First-principles data

Calculations on ordered Zr2Ni4Al0.5Ga0.5Sb (space group #12) with PBEsol yield a polycrystalline longitudinal sound velocity of 5.666 km/s, a S-wave velocity of the polycrystalline material of 2.993 km/s and a Debye temperature derived from elastic moduli of 404.9 K. With PBEsol, we obtain for Rh4CoNi5 (space group #12) a polycrystalline longitudinal sound velocity of 6.061 km/s, a S-wave velocity of the polycrystalline material of 3.267 km/s and a Debye temperature derived from elastic moduli of 477.2 K. With HISS, we obtain for Ba3RaF8 (space group #221) a polycrystalline longitudinal sound velocity of 4.176 km/s, a S-wave velocity of the polycrystalline material of 2.196 km/s and a Debye temperature derived from elastic moduli of 268.3 K. Calculations on Sr2NH (space group Fd-3m) with r2SCAN yield a polycrystalline longitudinal sound velocity of 4.806 km/s, a S-wave velocity of the polycrystalline material of 2.928 km/s and a Debye temperature derived from elastic moduli of 356.2 K. With MACE-MPA-0 (machine-learned potential), we obtain for Ni8N (space group #225) a polycrystalline longitudinal sound velocity of 6.232 km/s, a S-wave velocity of the polycrystalline material of 3.131 km/s and a Debye temperature derived from elastic moduli of 479.5 K. Calculations on TiAuTl (space group #216) with PBEsol yield a polycrystalline longitudinal sound velocity of 3.681 km/s, a S-wave velocity of the polycrystalline material of 1.734 km/s and a Debye temperature derived from elastic moduli of 210.6 K. Calculations on Ti6CuAlGa (space group P-6) with PBEsol yield a polycrystalline longitudinal sound velocity of 6.437 km/s, a S-wave velocity of the polycrystalline material of 3.507 km/s and a Debye temperature derived from elastic moduli of 463.8 K. With PET-OMat-S+D3(BJ) (machine-learned potential), we obtain for AlGa4N3As2 (space group P1) a polycrystalline longitudinal sound velocity of 6.146 km/s, a S-wave velocity of the polycrystalline material of 3.560 km/s and a Debye temperature derived from elastic moduli of 477.1 K. With PBEsol, we obtain for ScFeCo2Sb2 (space group Pmn21) a polycrystalline longitudinal sound velocity of 5.270 km/s, a S-wave velocity of the polycrystalline material of 2.784 km/s and a Debye temperature derived from elastic moduli of 362.2 K. Calculations on Al2B4As3PSb2 (space group #8) with r2SCAN yield a polycrystalline longitudinal sound velocity of 6.574 km/s, a S-wave velocity of the polycrystalline material of 4.029 km/s and a Debye temperature derived from elastic moduli of 506.2 K. Calculations on La3Rh2In2Ga (space group Amm2) with PBEsol yield a polycrystalline longitudinal sound velocity of 3.580 km/s, a S-wave velocity of the polycrystalline material of 1.735 km/s and a Debye temperature derived from elastic moduli of 201.2 K. With r2SCAN, we obtain for Ca6HfS8 (space group Fm-3m) a polycrystalline longitudinal sound velocity of 5.842 km/s, a S-wave velocity of the polycrystalline material of 3.494 km/s and a Debye temperature derived from elastic moduli of 398.5 K.